DFT results

| Formula | Space group | Case | Method | Remark | Result |
|---|---|---|---|---|---|
| IGZO | P2/m, monoclinic | indium–oxygen divacancy (V_In–V_O), ordered cations, In-site coordination 6 O (2.19 Å mean) and O-site coordination 3 In + 1 Zn (2.12 Å mean), magnetic moment 1 μB at charge +2 and 2 μB at charge +1, metastable structure in charge state +1 | DFT-r2SCAN | one charge is never the lowest (negative U); a lower electronic state was found; one charge would lose its carrier to a band; from an extrapolated curve; such barriers missed their lab check, and real ones can be far lower | electron capture barrier E_b (classical, CCD, initial charge state q = +2) 0.25 eV; Marcus barrier for conduction-band electron capture by the +2 charge state 0.26 eV; activation barrier for capture of a hole at charge +1, Marcus model 0.46 eV |
| bare monoclinic WO3(001) | - | ordered monolayer of the sulfonic acid C8H18O3S (R-SO3H → RSO3* + H*, R = octyl, H* on a surface anion), 1.84 molecules per nm², 1 per cell | r2SCAN+rVV10 on rev-vdW-DF2 geometries | this kind of calculation missed its lab check; such changes were mostly too negative; protons moved, so the layer isn't quite the equation's product | coating-induced vacuum level shift without band bending -0.75 eV |